crystal & symmetry & method & remark & formation energy [eV per atom] \\
\hline
WReS$_{4}$ & P$\bar{6}$m2, #187 & DFT-PBEsol & doubtful: it includes the strain energy of another functional's geometry & -0.6 \\
Ni$_{3}$In$_{5}$Al & P3m1, #156 & DFT-PBEsol & - & -0.2 \\
La2NiTiS6 & Fm-3m & MACE-MPA-0 (machine-learned potential) & - & -1.3 \\
β-MgPd$_{3}$ & Pm$\bar{3}$m, #221 & DFT-PBEsol & - & -0.5 \\
GeSi$_{2}$ & Cm, #8 & DFT-PBEsol & - & 0.0 \\
CdHgPb$_{3}$Se$_{5}$ & Imm2, #44 & DFT-r2SCAN & doubtful: it includes the strain energy of another functional's geometry & -0.4 \\
ZrOS & F-43m & DFT-r2SCAN & - & -2.1 \\
YCdInO$_{4}$ & R3m, #160 & DFT (LDA) & - & -2.3 \\
TiW$_{3}$CN$_{3}$ & P3m1, #156 & WC & doubtful: it includes the strain energy of another functional's geometry & -0.6 \\
BaCaTi$_{2}$O$_{6}$ & Fm$\bar{3}$m, #225 & rSCAN & doubtful: it includes the strain energy of another functional's geometry & -3.4 \\
NaAlNBr & R3m, #160 & PBE+D3(BJ) & - & -0.1 \\
ordered InP$_{0.75}$Sb$_{0.25}$ & Amm2, #38 & DFT-PBE & - & -0.2 \\